p(2×1)-O/Mo(110) (0.5 ML, threefold hollow), surface Mo atom (bonded to O and 10 Mo, and to N of the adsorbate; 0.9 Å below the adsorbate-free surface's top heavy atom; one of 2 alike) beside the adsorbed product of the step Ti(NMe2)4 → Ti(NMe2)3* + NMe2*, at a coverage of 0.89/nm² by PBEsol ΔSCF on r2SCAN+rVV10 geometries (remark: its lab check passed, but had no case like this; the product may have lower forms) => Mo 3d5/2 BE (vs. E$_{F}$, one-point calibration to experiment) 227.99 eV, ΔE$_{B}$(Mo 3d5/2) relative to the substrate line 0.10 eV